Simulation summary

crystal  symmetry  functional  remark  result  expt.
GaP  R-3m  PBEsol  -  calculated energy band gap 0.69 eV  GaP (phase not stated): band gap 2.2 eV (indirect, at 0 or 4 K)
D03 GaFe3  -  PBEsol  doubtful: it includes the strain energy of another functional's geometry  enthalpy of formation -0.11 eV/atom  -
ZnSc2O4  Fd-3m  PBEsol  -  average volume per atom 11.8 A^3/atom  -
face-centered cubic W  -  PBE  -  N(E) within ~0.2 eV of E_F 1.295 states/eV per atom; mean Fermi velocity ⟨v_F⟩ 4.792 10⁵ m/s  -